First-principles data

crystal, symmetry, system, functional, ionization potential [eV]
Sr2Pb, Fm-3m, (111) surface, r²SCAN, 2.70
NiSiO3, R-3, (0001) surface, r²SCAN+U, 5.37
Na2NiTiO4, Pbcm, (010) surface, r²SCAN+U, 4.04
ZnBeO2, I-42d, (102) surface, r²SCAN, 6.64
GeO4Ti, "Cmmm, #65", (010)-oriented surface, r²SCAN, 7.82
ZnHfN2, Pna21, (110) surface, r²SCAN, 4.55
InO, "I4/mmm, #139", (101)-oriented surface, r²SCAN, 5.28
Na2LiBe2F7, P-421m, (101) surface, r²SCAN, 8.44
AuO2Rb, "Pmmm, #47", (100)-oriented surface, r²SCAN, 2.89
BrClNa2Rb2Sb2Sn2, "P-3m1, #164", (10-14)-oriented surface, r²SCAN+rVV10, 3.60
BeNb2O4, "P63/mmc, #194", (0001)-oriented surface, r²SCAN, 4.04
O6PoTi2, "Pnma, #62", (010)-oriented surface, r²SCAN, 6.69